Computed values

## the reaction CHNH2* → CNH2* + H* on Al-terminated D023-ZrAl3(110)
rev-vdW-DF2 results
remark: this method missed its lab check
forward activation barrier from the adsorbed reactant: 0.87 eV

## HfO2 (amorphous, 6.7 surface OH per nm²), surface Hf atom (bonded to 5 O; 3.1 Å below the adsorbate-free surface's top heavy atom) beside reacted SiH2 (turned into H3OSi (with OH from the slab, on O)), coverage 0.84 × 10¹⁴ cm⁻²
PBEsol ΔSCF on r²SCAN+rVV10 geometries results
remark: its lab check passed, but had no case like this; one small patch, and a learned potential made the glass; its calibration, in a metal, may not carry over; other products may be lower; less sure, as electrons probably drifted into a level that the hole pulls down; less sure for a transition metal in a compound
E_B(Hf 4f7/2) (adsorbate-free surface E_vac = 0, calibrated to one experimental line): 20.05 eV

## the aqueous conversion of [Ce(C6H4O2)2(H2O)4]⁻ (distorted dodecahedral, doublet, ligand bound by 4 phenolic O) to [Ce(C6H4O2)2(H2O)2]⁻ (pentagonal pyramidal, doublet, ligand bound by 4 phenolic O), balanced by liquid water; ligand, in any protonation state: catecholate
PBE0-D3(BJ)/SMD//B3LYP-D4 with no outer waters results
remark: not checked against measurements
ΔG⦵ at 25 °C: -6.8 kJ/mol

## (001) face of silicon (2×1 structure, rest of the surface covered with H), band of the twist of GeH2 bonded to two Ge (one mode per cell) at the reacting site after the step Ge2H6(g) → Ge2H5* + H* (at the two atoms of one dimer (bare Si and bare Ge)), cell covering 2.4 square nanometres
rev-vdW-DF2 results
remark: not checked against measurements; the product may have lower forms
surface-normal component of the infrared intensity per cell: 12 km/mol

## amorphous ternary oxide containing gallium and zinc in a mole ratio of 5 to 1, O atom (bonded to 2 Ga and 2 Zn; 3.75 Å from the defect) at an O vacancy with one H 2.4 Å away (charge -1; as H on metal; the missing O was bonded to 3 Ga; the metals nearest to the vacant site are Ga at 1.5 Å, Ga at 1.7 Å, Ga at 2.1 Å, Ga at 3.1 Å and Zn at 3.4 Å)
r2SCAN results
remark: not checked against measurements; a learned potential made the glass; metals trap two of the electrons; without the cell's charged background, about 0.2 eV higher per unit of positive charge; with the core hole its sign may differ
O 1s BE shift (initial state only) vs. mean O BE of the defect-free film: 0.33 eV
initial-state ΔBE(O 1s) vs. the same atom without the defect: -0.07 eV

## alpha-quartz SiO2 in P3221, Ge on Si's site next to interstitial Li, in its lowest form at each charge
DD-r²SCAN results
remark: not checked against measurements
relaxation volume for q = -1, E_F at the VBM: 37.8 Å^3
defect relaxation volume in charge state -1 at E_F = E_CBM: 17.1 Å^3
rate of change of the formation energy with equibiaxial tensile strain in (001), charge -1, Fermi level at the top of the valence band: -186 meV/%
strain derivative of the defect formation energy for uniaxial stress along [100] (tensile strain positive), charge state -1, E_F at the VBM, minimum over defect orientations: -107 meV/%
maximum strain derivative of the defect formation energy over orientations, uniaxial tension along [100], charge state -1, Fermi level at the VBM: -27 meV/%

## Ge in Fd-3m, no. 227, ordered substitutional alloy with Zn occupying 1/16 of the Ge sites, cell formula Ge15Zn, SG F-43m, charge 0, shear plane (111), shear direction [11-2], other σ_ij = 0
r2SCAN results
shear stress (true) at 21% applied shear strain: 5.14 GPa
shear stress (true) at 24.5% applied shear strain: 5.49 GPa
shear stress (true) at 28% applied shear strain: 5.67 GPa
shear stress (true) at 31.5% applied shear strain: 5.70 GPa
shear stress (true) at 35% applied shear strain: 5.72 GPa
shear stress (true) at 38.5% applied shear strain: 5.59 GPa

## Re_n cluster (n = 5) adsorbed on a 1T-phase PtSe2 monolayer
r²SCAN+rVV10 results
remark: this method missed its lab check; reactions weren't searched for, so a lower one may exist
energy difference E(surface bonds broken) − E(lowest intact form): -6.05 eV

## Pt(111)/w-AlN(0001)/Pt(111) capacitor in short circuit, 8 cation planes thick, fcc Pt strained to fit the film, abrupt single-domain model, with 1/3 N removed and 1/3 O added for each outermost cation at its top interface, polarized away from the top interface
LDA on r²SCAN+rVV10 geometries results
remark: not checked against measurements; an electrode reconstructed; an electrode reconstructed in the reference capacitor
ΔΦ_Bn (top interface, vs. stoichiometric interface): -0.10 eV

## C in Fd-3m, no. 227, substitutional vanadium atom, net magnetization 0 μB (q = +1), 1 μB (q = 0)
HSE06 results
(+/0) donor level above the valence band: 1.32 eV
(+/0) donor level below the conduction band: 3.97 eV

## uncovered (111) face of aluminum, F atom (bonded to W; F-W 1.84 Å; one of 2 alike) of intact adsorbed WF6, coverage 0.91 × 10¹⁴ cm⁻²
RPBE ΔSCF on r²SCAN+rVV10 geometries results
remark: its lab check passed, but had no case like this; partly dissociated, with a bond stretched by over 18%; at best metastable, as a reacted form is lower
F 1s core-level binding energy (CLBE, Fermi-level reference, aligned to one measured peak): 684.55 eV

## Zr-N bond-breaking reaction in wet etching of an oxidized zirconium nitride surface (modeled as the cluster Zr(OH)3-NHZr(OH)3) by aqueous H3PO4, 3 additional explicit water molecules, 1 M etchant, pathway in which the metal first binds the incoming group
B3LYP-D4/C-PCM results
remark: this method missed its lab check; the metal has fewer neighbors than in many solids, so may react far more easily than its film; the metal may hold too few waters; ωB97M-V's barriers on metals are below measured ones; forms with a further bridge, which can be much lower, were left out
free energy difference at 25 °C between the two points that fix the ωB97M-V barrier (upper minus lower): 48.8 kJ/mol